DFT results

[r2SCAN] tetragonal Ga5Co (I4/mcm, #140), (001) surface plane, terminated by a half-occupied layer of Ga over 2 Ga: out-of-plane displacement of outer gallium atoms (positive away from the slab centre) = -0.21 angstrom
[r2SCAN] tetragonal SnMnCa (P4/nmm, #129), (100) surface plane, terminated by SnMnCa over SnMnCa: out-of-plane displacement of outer calcium atoms (positive away from the slab centre) = -0.07 angstrom, out-of-plane displacement of outer manganese atoms (positive away from the slab centre) = -0.23 angstrom, out-of-plane displacement of outer tin atoms (positive away from the slab centre) = 0.03 angstrom
[r2SCAN] VMo2O6 (P42/mnm), (110) surface, ending in O over 2 O: out-of-plane displacement of outer oxygen atoms (positive away from the slab centre) = -0.11 angstrom
[r2SCAN] hexagonal SnPtEr (P-62m, #189), (10-10) surface plane, terminated by Er over Pt: out-of-plane displacement of outer erbium atoms (positive away from the slab centre) = -0.21 angstrom